First-principles data

compound, space group, functional, compression modulus [GPa]
Ca3Hf2TiIr3Ga3, "Imm2, orthorhombic", PET-OMat-S+D3(BJ) (machine-learned potential), 129
Ir2CuZn, "P4mm, tetragonal", GGA-PBEsol, 220
LaPtPdIn, "R3m, rhombohedral", PET-OMat-S (machine-learned potential), 84
CuPdAu7, P312, EAM (force field), 168
Co4IrPtPd2Si4, I-42m, MACE-MPA-0 (machine-learned potential), 169
ordered CsAuI1.75Br1.25, "Cmm2, orthorhombic", PET-MAD-S 1.6 (machine-learned potential), 16
Y6Zn3Si2Ge, "C2/m, monoclinic", PET-OMat-S (machine-learned potential), 69
Ca4Au3Bi, "R-3m, rhombohedral", HSE06, 39